1. AlSb, silver replacing aluminum: DD-RSH-CAM (remark: this charge state isn't settled) shortest Ag–Sb bond length, q = +1 2.69 Å, off-center distance of the Ag dopant, charge state +1 0.01 Å